triclinic As<sub>2</sub>CuMg<sub>2</sub>O<sub>8</sub> (#2), (001) surface plane, slab thickness = 18.6 Å by r2SCAN+D3(BJ)-ATM → conduction band minimum below the vacuum level 5.8 eV
InSbSe2 (R-3m), (11-20) surface, 6.2 Å film by r2SCAN+rVV10+SOC → conduction band minimum below the vacuum level 3.9 eV